Computed values

compound  space group  system  functional  result
cubic AlGaO3  Pm-3m, No. 221  -  PW91  electronic DOS in a window of about ±0.2 eV centered on the Fermi energy 0.459 states/eV per atom
HfTi3N4  Pm-3m  -  WC  electronic DOS in a window of about ±0.2 eV centered on the Fermi energy 0.423 states/eV per atom
rhombohedral NiPd  R-3m, No. 166  -  TPSS  electronic DOS in a window of about ±0.2 eV centered on the Fermi energy 1.331 states/eV per atom; Fermi-surface average of v_F 3.120 10⁵ m/s; DOS spin polarization near E_F -74.97 %; maximum site-projected spin moment 0.822 μB
VMoS4  -  ultrathin sheet  RPBE  electronic DOS in a window of about ±0.2 eV centered on the Fermi energy 0.512 states/eV per atom